DFT results

We ran r2SCAN meta-GGA on neutral antisite Ge on the Si sublattice in HfGeSiN4 (#24) (relative to the pure elements, supercell of 28 atoms) and found that its formation enthalpy is 2.73 eV.
We ran DFT (PBEsol) on a neutral vacant O site (site 1 of 2) in K2PbCr2O8 (#166) (relative to the pure elements, supercell of 26 atoms) (remark: doubtful: the cell's symmetry or starting geometry may have kept it from a lower structure) and found that its formation enthalpy is 4.09 eV.
When neutral antisite Pd on the Pt sublattice (12-fold site) in Pt2PdAl (#69) (relative to the pure elements, supercell of 32 atoms) is calculated with HSE06 hybrid DFT (remark: doubtful: it includes the strain energy of another functional's geometry), the formation enthalpy is 0.09 eV.
We ran DFT (PBEsol) on a neutral vacant Zn site in Y2ZnAl3 (#69) (relative to the pure elements, supercell of 36 atoms) (remark: doubtful) and found that its formation enthalpy is 1.80 eV.